With a photovoltaic cell's simulation (drift-diffusion, with HSE06's gap and AMSET on r2SCAN's bands), we obtain for Si2BP in #122 a ηPV (520 nm laser illumination) of 3.82 %, a fill factor (FF) under a 520 nm laser of 58 %, an Isc per watt of incident laser power at 520 nm of 202 mA/W and an open-circuit voltage (VOC) at a laser wavelength of 520 nm of 0.33 V. With a photovoltaic cell's simulation (drift-diffusion, with HSE06's gap and AMSET on r2SCAN's bands), we obtain for LaBi3S6 in #11 a ηPV (520 nm laser illumination) of 29.1 %, a fill factor (FF) under a 520 nm laser of 80 %, an Isc per watt of incident laser power at 520 nm of 413 mA/W and an open-circuit voltage (VOC) at a laser wavelength of 520 nm of 0.89 V. With a photovoltaic cell's simulation (drift-diffusion, with HSE06's gap and AMSET on r2SCAN's bands), we obtain for Pt2SeS in #115 a ηPV (520 nm laser illumination) of 30.5 %, a fill factor (FF) under a 520 nm laser of 82 %, an Isc per watt of incident laser power at 520 nm of 414 mA/W and an open-circuit voltage (VOC) at a laser wavelength of 520 nm of 0.90 V. With a photovoltaic cell's simulation (drift-diffusion, with HSE06's gap and AMSET on r2SCAN's bands), we obtain for GaAl4Sb5 in #44 a ηPV (520 nm laser illumination) of 34.6 %, a fill factor (FF) under a 520 nm laser of 83 %, an Isc per watt of incident laser power at 520 nm of 415 mA/W and an open-circuit voltage (VOC) at a laser wavelength of 520 nm of 1.00 V. With a photovoltaic cell's simulation (drift-diffusion, with HSE06's gap and AMSET on r2SCAN's bands), we obtain for LiSi3P3 in #26 a ηPV (520 nm laser illumination) of 32.8 %, a fill factor (FF) under a 520 nm laser of 77 %, an Isc per watt of incident laser power at 520 nm of 406 mA/W and an open-circuit voltage (VOC) at a laser wavelength of 520 nm of 1.05 V. With a photovoltaic cell's simulation (drift-diffusion, with HSE06's gap and AMSET on r2SCAN's bands), we obtain for ZnSnAsP in Cc (light: 520, lifetime: 1, gap: HSE06, bands: semilocal) a ηPV (520 nm laser illumination) of 29.5 %, an open-circuit voltage (VOC) at a laser wavelength of 520 nm of 0.89 V, an Isc per watt of incident laser power at 520 nm of 406 mA/W and a fill factor (FF) under a 520 nm laser of 82 %. With a photovoltaic cell's simulation (drift-diffusion, with HSE06's gap and AMSET on r2SCAN's bands), we obtain for Ga2SiTe in I-42d a ηPV (520 nm laser illumination) of 31.3 %, a fill factor (FF) under a 520 nm laser of 82 %, an Isc per watt of incident laser power at 520 nm of 417 mA/W and an open-circuit voltage (VOC) at a laser wavelength of 520 nm of 0.91 V. With a photovoltaic cell's simulation (drift-diffusion, with HSE06's gap and AMSET on r2SCAN's bands), we obtain for MgGeAsP in I212121 (light: 520, lifetime: 1, gap: HSE06, bands: semilocal) a ηPV (520 nm laser illumination) of 49.0 %, an open-circuit voltage (VOC) at a laser wavelength of 520 nm of 1.43 V, an Isc per watt of incident laser power at 520 nm of 403 mA/W and a fill factor (FF) under a 520 nm laser of 85 %. Calculations on MgCdGe2As4 in #82 with a photovoltaic cell's simulation (drift-diffusion, with HSE06's gap and AMSET on r2SCAN's bands) yield a ηPV (520 nm laser illumination) of 26.8 %, a fill factor (FF) under a 520 nm laser of 80 %, an Isc per watt of incident laser power at 520 nm of 419 mA/W and an open-circuit voltage (VOC) at a laser wavelength of 520 nm of 0.80 V. With a photovoltaic cell's simulation (drift-diffusion, with HSE06's gap and AMSET on r2SCAN's bands), we obtain for Tl2ThTe3 in #12 a ηPV (520 nm laser illumination) of 38.0 %, a fill factor (FF) under a 520 nm laser of 83 %, an Isc per watt of incident laser power at 520 nm of 409 mA/W and an open-circuit voltage (VOC) at a laser wavelength of 520 nm of 1.12 V.